{"compound": "S2Se8Ti5", "space_group": "P-3m1, trigonal", "method": "DFT-LDA", "computed band gap [eV]": 0.0}
{"compound": "CHfNZr", "space_group": "P2/m, monoclinic", "system": "P2/m ordered phase, 25% dissimilar pairs", "method": "DFT (PBEsol)", "computed band gap [eV]": 0.0}
{"compound": "Mg3O8Zn5", "space_group": "Pm, monoclinic", "system": "+2% [001] uniaxial strain", "method": "HSE06@PBE", "computed band gap [eV]": 3.4}
{"compound": "Li7O6Ta", "space_group": "R3, rhombohedral", "method": "DFT-LDA", "computed band gap [eV]": 4.5}
{"compound": "C4PbSi3", "space_group": "P3m1, trigonal", "method": "HSEsol", "computed band gap [eV]": 1.2}
{"compound": "Y2ZnO4", "space_group": "R3m", "method": "r2SCAN meta-GGA", "computed band gap [eV]": 2.7}
{"compound": "B2FeNi", "space_group": "Pmn21, orthorhombic", "system": "+2% biaxial strain parallel to (001), zero out-of-plane strain", "method": "DFT (PBEsol)", "computed band gap [eV]": 0.0}
{"compound": "Br2GeI2Sn", "space_group": "R3m, rhombohedral", "system": "-2.4% [1-100] uniaxial strain", "method": "rev-vdW-DF2", "computed band gap [eV]": 1.7}
{"compound": "I2PPbSc", "space_group": "P-6m2, hexagonal", "system": "lattice fixed to that of YPbPI2", "method": "DFT-LDA", "computed band gap [eV]": 1.1}
{"compound": "Cd2O6SnTi", "space_group": "R3, rhombohedral", "method": "HSE06 hybrid DFT", "computed band gap [eV]": 3.7}
{"compound": "Nb3S8V3", "space_group": "Pm, monoclinic", "system": "+1.2% biaxial strain parallel to (100)", "method": "WC", "computed band gap [eV]": 0.0}
{"compound": "HfNbS8TaZr", "space_group": "P2/m, monoclinic", "method": "r2SCAN+rVV10", "computed band gap [eV]": 0.0}